Calculated properties

Calculations on a Zr atom (bonded to 3 N and 5 C, and to Si of the surface) of intact adsorbed ZrCp(NMe2)3 on bare Si(100), with buckled dimers (p(2×2)) (coverage 0.85 per nm²) with r2SCAN on r2SCAN+rVV10 geometries (remark: partly dissociated, with a bond stretched by over 18%; less sure, as electrons probably drifted into a level that the hole pulls down) yield a Zr Bader charge (core-hole state, incl. hole charge) of 1.83 e and a screening electrons gained by the adsorbate with the core hole (Bader count, which overstates charge transfer) of 0.63.
With a mean-field microkinetic model on RPBE//rev-vdW-DF2 (worse than guessing on published processes), we obtain for thermal atomic layer deposition of Al3Ti from TiF4, followed by AlI3 and then H2, on the Al-terminated Al3Ti(110) surface (doses: 10 Pa for 2 s then 100 Pa for 10 s then 100 Pa for 10 s, with 5 s purges) (remark: this model missed its lab check; no growth of Al3Ti; that may be false, as this functional puts deposition too far uphill) a net Al growth per cycle at 100 °C of 0.00 atoms/nm², a net Ti growth per cycle at 100 °C of 0.00 atoms/nm², a net Al growth per cycle at 200 °C of -0.21 atoms/nm² and a net Ti growth per cycle at 200 °C of -0.070 atoms/nm².
Calculations on an O atom (bonded to 1 Si at 1.64 Å and 2 Hf at 2.00 to 2.35 Å; 3.4 Å from the defect's centre; at the interface) at an O vacancy (charge 0; 0.2 Å into the monoclinic HfO2 from the interface) in a stack of monoclinic HfO2(001) slab supported on non-crystalline SiO2 with r2SCAN ΔSCF on HSE06 geometries (remark: atoms' shifts narrowly missed their lab check; one small model of the interface) yield a XPS binding-energy shift of O 1s from the same atom's defect-free value of 0.06 eV.
With r²SCAN, we obtain for Ni replacing Ga (Ni_{Ga}) in zinc-blende gallium phosphide a Ni–P nearest-neighbour bond length for charge 0 of 2.26 angstrom, a Ni dopant offset from the lattice site at q = 0 of 0.06 angstrom, a Ni–P nearest-neighbour bond length for charge -1 of 2.23 angstrom, a Ni dopant offset from the lattice site at q = -1 of 0.10 angstrom, a Ni–P nearest-neighbour bond length for charge -2 of 2.20 angstrom and a Ni dopant offset from the lattice site at q = -2 of 0.03 angstrom.
Calculations on the RuF adsorbate on Ru(0001) with optB88-vdW//rev-vdW-DF2 (remark: the same calculation in rev-vdW-DF2 missed its lab check) yield a formation energy E_f with respect to solid ruthenium and gaseous HF and H2 of 0.12 eV.
With r2SCAN on r2SCAN+rVV10 geometries, we obtain for an isolated slab with 3 metal-atom layers built from bulk ferroelectric Pca21 HfO2 in the (001) orientation (polar axis [001], adsorbed species: OH⁻ (positive face) and H⁺ (negative face), 1 each per 26 Å²) (remark: not checked against measurements; sensitive to the arrangement of H) an E_vac at the face with positive polarisation charge referenced to E_vac at the face with negative polarisation charge of -0.25 eV.
Calculations on an O atom (bonded to 1 In and 3 Zn; to 2 In and 2 Zn without the defect; 3.96 Å from the defect) at an O vacancy holding two H (charge 0; as two H on metals; the missing O was bonded to 2 In and 1 Ga; nearest metals Ga at 1.8 Å, In at 2.1 Å, Zn at 3.0 Å, In at 3.2 Å and Zn at 3.4 Å) in amorphous In-Ga-Zn oxide (In:Ga:Zn = 5:1:6) with LAK on r2SCAN geometries (remark: such values missed their lab check; a learned potential made the glass; includes a lasting rearrangement of the glass) yield a ¹⁷O C_Q of 1.49 MHz.
Calculations on an added C atom (bonded to 3 Ti at 2.08 to 2.21 Å and 2 Hf at 2.12 to 2.24 Å; 1.4 Å outside the electrode's outer plane that the polarization points towards) at C on O's site (1.4 Å outside the electrode's outer plane that the polarization points towards) in a stack of orthorhombic Hf0.5Zr0.5O2 between TiN(111) electrodes with 5.6 more O per nm² with r²SCAN (remark: one small model of the interface; the oxide has a head-to-head domain wall) yield a Bader charge on C in the ground state of -2.01 e.
Calculations on the band of the symmetric N-H stretch of weakly hydrogen-bonded NH2 bonded to Si (4 modes per cell) at the reacting site before the step N-MoF5* + N2H4 → N-MoF4(NHNH2)* + HF (earlier: MoF6 binds at N-H and loses F as HF; one surface proton had also moved) on β-Si3N4(0001) with 6.0 NH2/nm² and 6.0 NH/nm² (slab model with a cell area of 1.5 nm²) with rev-vdW-DF2 yield an avg. bond length (stretching bonds) of 1.022 angstrom.
With ωB97M-V//r2SCAN+rVV10, we obtain for EtCOOH adsorbed on amorphous SiO2 with 4.1 F per nm² (undissociated, 0.69 molecules/nm²) (remark: not checked against measurements; one small patch, and a learned potential made the glass; the surface is metastable, as it has a lower form) an adsorption energy E_ads (negative = exothermic) of -0.78 eV.
With LC-ωPBE-D3(BJ)/SMD//B3LYP-D4, we obtain for the reaction H3PO4 + SiF3(OGe(OH)3) → SiF3(OP(O)(OH)2) + Ge(OH)4 in aqueous solution (solutes in molecular (undissociated) form, 1 M in pure water, implicit solvation only) (remark: checked against only a few measurements) a change in Gibbs energy on reaction at 25 °C of 20.9 kJ/mol.
Calculations on a Si atom (bonded to 3 O at 1.62 to 1.68 Å and 1 N at 1.75 Å; 4.4 Å from the defect's centre; 2.8 Å into the amorphous Si4O5N2 from the interface) at interstitial H (charge +1; 4.9 Å into the amorphous Si4O5N2 from the interface) in a stack of Si4O5N2 on (001)-oriented Si with r2SCAN ΔSCF on HSE06 geometries (remark: atoms' shifts narrowly missed their lab check; one small model of the interface; the frozen core made Si's shifts 12% too large in test molecules) yield a XPS binding-energy shift of Si 2p from the same atom's defect-free value of 0.42 eV.
With HSE06 (partly with r2SCAN force constants) + T-matrix and Boltzmann transport, we obtain for Sb replacing C (Sb_{C}) in 4H-silicon carbide (4H, hex. C site, net charge +1, 1E+20 defects/cc, excl. free-carrier scattering, orientation avg.) (remark: the same calculation in r2SCAN missed its lab check on dopants that give free carriers; the defect's scattering is probably a little low; from a small supercell, whose images affect the defect strongly) a 200 K lattice thermal conductivity of 219 W m⁻¹ K⁻¹, a 400 K lattice thermal conductivity of 119 W m⁻¹ K⁻¹ and a 600 K lattice thermal conductivity of 85.6 W m⁻¹ K⁻¹.
Calculations on HfO2 (polar orthorhombic Pca2₁) doped with Nd on 18.8% of the cation sublattice and charge-balanced by vacancies on 4.69% of O sites (0 GPa, Hf26Nd6O61 quasirandom supercell, single configuration) with LDA (remark: the polar phase is strongly distorted) yield a mean static relative permittivity at constant strain of 22.9, an εaa(0) at fixed strain, a being the long axis of 21.5, a κ along b (static, fixed strain) of 23.6 and a static dielectric constant parallel to the polarization axis c at constant strain of 23.5.
Calculations on an O atom (bonded to 3 Al at 1.75 to 1.83 Å; 3.3 Å into the amorphous Al2O3 from the electrode's outer plane) in a stack of a-Al2O3 between two W(110) contacts (6.2 extra O/nm²) with LAK ΔSCF on r2SCAN geometries (remark: atoms' shifts narrowly missed their lab check; one small model of the interface; the stack has a lower, rebuilt form; the oxide's binding energies are probably too high) yield an O 1s XPS peak position in binding energy (EF = 0, calibrated to one measured peak) of 532.10 eV.
Calculations on H diffusing interstitially in Ni2Al3 [P-3m1] (at the highest-energy saddle point for 3D diffusion, H coordinated by 2 Al and 2 Ni) with r²SCAN yield a lower vibrational energy ħω of H perpendicular to the migration path (host atoms fixed) of 63 meV and a higher vibrational energy ħω of H perpendicular to the migration path (host atoms fixed) of 245 meV.
With transition-state theory on optB88-vdW//r2SCAN+rVV10, we obtain for bis(ethylbenzene)molybdenum adsorbed on a full inhibitor layer of bis(dimethylamino)dimethylsilane (bound by SiMe2(NMe2)2 + H* → SiC4H12N* + C2H7N; 1.8 per nm²), less one molecule per cell, on a-Al2O3 (7.2 OH/nm²) (surface cell area 1.11 nm², p = 10 Pa) (remark: not checked against measurements; crowded by its periodic images; one patch of a glass that a learned potential made; the slab has a lower form; with estimated vibrations) a log10 θeq of the intact molecule at 250 °C, neglecting reactions of -0.2.
Calculations on H at the Σ11 (113)[1-10] STGB in fcc Al (interstitial solute, areal density 7.56 nm⁻²) with r2SCAN + Landauer transport (remark: this method missed its lab check on pure metals' clean boundaries; may not be converged) yield a ΔγGB (specific resistance change from the clean GB) of 0.091 fΩ m², a RA product of 0.438 fΩ m², a mean electron reflectivity of 38.6 % and a ballistic Landauer conductance per unit area of 0.8825 ×10¹⁵ S/m².
Calculations on S substituting for Co at the coincidence interface of Si-terminated CoSi2(111) with N-terminated wurtzite AlN(000-1) (substituting for Co 1.4 Å from the interface plane, one solute atom per 1.10 nm², matched at 9:13 surface cells, rotated by 13.9°, AlN strained by 0.7% and 0.7%) with r²SCAN (remark: not checked against measurements; an idealized interface, with no sites tried inside the AlN; the solute relaxes over 1 Å off that site) yield a solute segregation energy, referenced to a substitutional site in bulk CoSi2 (negative values favour segregation) of -0.80 eV.
With r²SCAN, we obtain for H trapped at a vacancy of Ti in TiB2 [P6/mmm] (H next to 1 B, including the vacancy's formation, H taken from H2 gas, removed Ti referred to the pure element) (remark: not checked against measurements) a solution energy without ZPE correction of 5.55 eV and a zero-point-corrected energy of solution ΔE_sol of 5.61 eV.
With PBE0-D3(BJ)//ωB97X-D3(BJ), we obtain for the ionizing electron–molecule collision e + Rh(PH3) → PH3 + Rh⁺ + 2e in the gas phase (remark: not checked against measurements; an atom's spin-orbit lowering may be too small) a thermodynamic threshold energy at 0 K of 9.33 eV.
With HSE06+rVV10 on r2SCAN+rVV10 geometries, we obtain for single titanium adatom on suspended monolayer MoSe2 (1H polytype) without defects (adsorbed state, 81-atom supercell of the sheet) a HOMO level, with the atom-side vacuum level as zero of -4.04 eV and a LUMO energy relative to the vacuum level on the atom's side of -3.47 eV.
Calculations on an O atom (bonded to 1 Ga at 1.84 Å and 2 In at 2.12 to 2.21 Å; 5.7 Å into the amorphous In3GaZn2O8 from the interface) in a stack of amorphous HfO2 on amorphous In3GaZn2O8 with HSE06 ΔSCF (remark: atoms' shifts narrowly missed their lab check; one small model of the interface) yield an O 1s binding energy shift relative to the average inside the amorphous In3GaZn2O8 of 0.09 eV.
With RPBE//rev-vdW-DF2, we obtain for the surface reaction N2H4(ads) → 2 NH2(ads) on Mo(110) with 1.7 preadsorbed Cp ligands per nm² (periodic surface cell of 1.75 square nanometres) (remark: the clean surface's cell may differ in width) a coverage-induced shift of the transition-state energy from its clean-surface value, both relative to the gas phase of 0.37 eV.